Crystal & Case & Theory & Remark & Binding energy (positive if bound) relative to interstitial F 6.4 Å into the InP (Fermi level at the VBM of In0.5Ga0.5As) [eV] \\
\hline
a P vacancy with added F near the interface of pseudomorphic In0.5Ga0.5As on InP(001) & 2.3 Å into the InP from interface 1 & r²SCAN & one site in one model; not checked against measurements & 1.56 \\